DFT results

Compound & System & Theory & Remark & Energy of the heaped or upright form less the flat-lying form [eV] \\
\hline
cluster of 4 Ir atoms on α-cristobalite SiO2(101) with 4.9 surface F per nm² & not reacted with the substrate & DFT-PBEsol & the same calculation in r2SCAN+rVV10 missed its lab check; rests on an intact structure that is metastable against reacting with the surface; the flat form isn't level & -1.86 \\
a 6-atom Au cluster on bare ZrN(100) & unreacted with the surface & RPBE & the same calculation in r2SCAN+rVV10 missed its lab check; a larger cell may hold a lower, longer shape; the program warned about an electronic state & 0.77 \\
5-atom tungsten nucleus on the surface of monolayer MoTe2 & not reacted with the substrate & rev-vdW-DF2 & the same calculation in r2SCAN+rVV10 missed its lab check; the flat form isn't level & -2.40 \\
In cluster with 3 atoms on a free-standing MoS2 single layer containing V_S at one in 16 top S sites & not reacted with the substrate & DFT-PBEsol & the same calculation in r2SCAN+rVV10 missed its lab check; only one of the forms has an atom in the vacancy; a much lower form may have been missed; the heaped form may be barely stable, or a saddle; the flat form isn't level & 2.40 \\
Ir_2 adsorbed on pristine β-Mo2N(001) & not reacted with the substrate & r2SCAN+rVV10 & this method missed its lab check; rests on an intact structure that is metastable against reacting with the surface; the slab's magnetism may be an artefact & 1.73 \\
Cu_3/TiO2(110) (rutile, clean surface) & not reacted with the substrate & r2SCAN+rVV10 & this method missed its lab check; depends on the slab's thickness & -0.03 \\
4-atom Cu nucleus on a Ru(0001) substrate & not reacted with the substrate & r2SCAN+rVV10 & this method missed its lab check; the program warned about an electronic state & 1.08 \\
Mo_5 adsorbed on a 2D h-BN monolayer & not reacted with the substrate & r2SCAN+rVV10 & this method missed its lab check & -1.15 \\
2-atom Ir nucleus on a Ta(110) substrate & not reacted with the substrate & DFT-PBEsol & the same calculation in r2SCAN+rVV10 missed its lab check & 5.36 \\
a 3-atom Au cluster on Mo(110) & unreacted with the surface & RPBE & the same calculation in r2SCAN+rVV10 missed its lab check & 0.94 \\
a 4-atom Au cluster on bare α-Al2O3(0001) & unreacted with the surface & DFT-PBEsol & the same calculation in r2SCAN+rVV10 missed its lab check; the flat form isn't level & 0.16 \\
clean AlN(10-10) surface with an adsorbed Ru_6 cluster & not reacted with the substrate & r2SCAN+rVV10 & this method missed its lab check; a larger cell may hold a lower, longer shape; the program warned about an electronic state; the flat form isn't level & 0.50 \\
W_5 on TiN(111) whose next N layer is fully replaced by NH & not reacted with the substrate & r2SCAN+rVV10 & this method missed its lab check; rests on an intact structure that is metastable against reacting with the surface; an idealized termination & -4.60 \\
Co_3/θ-TaN(0001):NH (1 ML, on the next N sites) & not reacted with the substrate & r2SCAN+rVV10 & this method missed its lab check; the program warned about an electronic state; the slab's magnetism may be an artefact; an idealized termination & 0.82 \\
a 4-atom W cluster on monolayer 1T-PtSe2 & unreacted with the surface & rev-vdW-DF2 & the same calculation in r2SCAN+rVV10 missed its lab check; rests on an intact structure that is metastable against reacting with the surface; the flat form isn't level & -0.73 \\
a 4-atom W cluster on Cu(111) & unreacted with the surface & DFT-PBEsol & the same calculation in r2SCAN+rVV10 missed its lab check; rests on an intact structure that is metastable against reacting with the surface & 0.88 \\